Simulation summary

C4ScTa2Ti (space group P2/m, no. 10)
functional: r2SCAN
mean atomic volume: 11 Å³ per atom

CaRhPtAl5 (space group Imm2)
functional: r2SCAN
mean atomic volume: 18 Å³ per atom